| formula | space group | case | method | remark | result |
|---|---|---|---|---|---|
| amorphous SiO2 with 4.1 OH/nm² | - | band of the skeletal bend at C bonded to two C and Si (mixed with the C-C stretch of CH bonded to two C; Si-C stretch of C bonded to two C and Si; one mode per cell) at the reacting site after the step O-H* + SiPh(OMe)3 → O-SiPh(OMe)2* + MeOH, 1.5 nm² supercell | r²SCAN+rVV10 | such values missed their lab check in r2SCAN+rVV10; one small patch, and a learned potential made the glass; the product may have lower forms | harmonic vibrational frequency 1149 cm⁻¹ |
| clean Si(111)-2×2 with adatoms | - | band of the wag of SiH2 bonded to Cl and Si (one mode per cell) at the reacting site after the step SiH2Cl2(g) → SiH2Cl* + Cl* (at an adatom and the nearest rest atom (bare Si and bare Si)), 1.5 nm² supercell | r²SCAN+rVV10 | the product may have lower forms | harmonic vibrational frequency 797 cm⁻¹; harmonic vibrational frequency upon H-to-D isotopic substitution 600 cm⁻¹ |
| 4H-SiC | P63mc | Si_i defect, 4H polytype, charge 0, Cs symmetry, local vibrational mode: the highest of 4 found about its light atoms, mainly a stretch of C-Si | PBEsol at r²SCAN's lattice | further local modes may be missing | harmonic frequency 1008 cm⁻¹ |
| OH/NH-terminated β-Si3N4(0001) (6.0 OH nm⁻², 6.0 NH nm⁻²) | - | band of the N-H stretch of hydrogen-bonded NH bonded to two Si (9 modes per cell), 1.5 nm² supercell | rev-vdW-DF2 | such values missed their lab check in r2SCAN+rVV10 | intensity-weighted harmonic frequency ΣI_iω_i/ΣI_i 3276 cm⁻¹ |
| monoclinic HfO2 | P21/c | N on O's site, charge +4, at a 3-fold site of O, C1 symmetry, local vibrational mode: the highest of 2 | RPBE at r²SCAN's lattice | its lab check passed, but had no case like this | harmonic frequency 1080 cm⁻¹ |
| α-Al2O3 | R-3c | Cl on O's site next to interstitial H, charge +2, C1 symmetry, local vibrational mode: the 2nd highest of 3, a bend or wag of H across its bond to O | HSE06 at r²SCAN's lattice | - | harmonic frequency 1265 cm⁻¹ |
| Ge(100)-(2×1):H with one H bonded to each Ge of every dimer | - | band of the Hf-N stretch of N bonded to two C and Hf (mixed with the rock of CH3 bonded to N; the lower in wavenumber of 2 such; one mode per cell) at the reacting site after the step Ge-H* + Hf(NEtMe)4 → Ge-Hf(NEtMe)3* + HNEtMe, 1.3 nm² supercell | PBEsol | the product may have lower forms | harmonic vibrational frequency 498 cm⁻¹ |